DFT results

Formula & Space group & System & Functional & Result \\
\hline
OsRb$_2$F$_2$Br$_4$ & C2/m & - & HSE06 & calculated widest gap near the Fermi level 2.162 eV; calculated gap between filled and empty levels 2.162 eV; largest spin moment on one atom 1.192 μB \\
stannite CdAg$_2$GeSe$_4$ (100) surface & I$\bar{4}$2m & 11.7 Å thick film & HISS+SOC & calculated smallest direct gap 1.950 eV \\
BaRuTeO6 & P312 & - & mBEEF & largest spin moment on one atom 1.512 μB \\
intermetallic W$_2$IrRh (100) surface & I4/mmm & 7.7 Å thick film & HSE06 & calculated band gap 0.00 eV \\